Simulation summary

Ti4WCo [Cmmm] / r²SCAN / bulk modulus 150 GPa